Calculated properties

- 4H-SiC:Al ([Al] = 10^19.95 cm⁻³, growth temperature 1900 °C, anion share 1): HSE06 defect energies in mass action log10 of the free hole concentration p in cm⁻³ 18.85, supersaturation (μ − μ_sat) 0.00168 eV